DFT results

| Formula | Space group | Case | Theory | Remark | Surface energy [J/m2] | measured |
|---|---|---|---|---|---|---|
| Sc3In2N5 | I4/mmm | (110) surface, 4.5 Å film | SevenNet-l3i5 (machine-learned potential) | - | 0.8 | - |
| In5P2As2Sb | Imm2 | (100) surface, 6.6 Å film | DFT-PBE | - | 0.5 | - |
| InAlPAs | Cc | (010)-oriented surface, t_film = 4.1 Å | RPBE | doubtful: it includes the strain energy of another functional's geometry | 0.4 | - |
| hexagonal Y2O2S | P-3m1 | (11-20) surface, 5.6 Å film | DFT (LDA) | doubtful: it includes the strain energy of another functional's geometry | 1.5 | - |
| SnF2 | P41212 | (001)-oriented surface, t_film = 6.3 Å | DFT (LDA) | doubtful: it includes the strain energy of another functional's geometry | 0.4 | - |
| ZrTiO4 | P2/c | (001) surface, 12.7 Å film | PBE+U | - | 1.1 | - |
| Ta2W | Fmmm | (100) surface, 9.7 Å film | DFT-PBEsol | - | 3.4 | - |
| α-quartz GeO2 | - | (0001)-oriented surface, t_film = 9.6 Å | DFT-PBEsol | doubtful: it includes the strain energy of another functional's geometry | 0.5 | - |
| Ta3CN2 | Amm2 | (010)-oriented surface, t_film = 9.2 Å | DFT-PBEsol | - | 3.5 | - |
| m-ZrO2 | - | (010)-oriented surface, t_film = 7.9 Å | PET-OMat-S (machine-learned potential) | - | 2.2 | ZrO2 (monoclinic, P21/c): mean surface energy 3.4 J/m² (surface enthalpy, anhydrous surface, averaged over facets, calorimetry on nanoparticles) |
| Al3P2As | Pmn21 | (100)-oriented surface, t_film = 9.9 Å | PET-OMAD-S (machine-learned potential) | - | 0.9 | - |
| rutile VO2 | P42/mnm | (001)-oriented surface, t_film = 5.6 Å | SevenNet-l3i5 (machine-learned potential) | - | 1.1 | - |
| tetragonal HfO2 | - | (100)-oriented surface, t_film = 5.3 Å | LAK | doubtful: it includes the strain energy of another functional's geometry | 2.0 | - |
| B33 ZrNi | Cmcm | (001)-oriented surface, t_film = 10.2 Å | MACE-MPA-0 (machine-learned potential) | - | 1.7 | - |
| Rb3Bi | P63/mmc | (0001)-oriented surface, t_film = 11.6 Å | optB86b-vdW | doubtful: it includes the strain energy of another functional's geometry | 0.2 | - |
| TaGaAs | C2 | (001) surface, 18.0 Å film | DFT-PBEsol | - | 1.8 | - |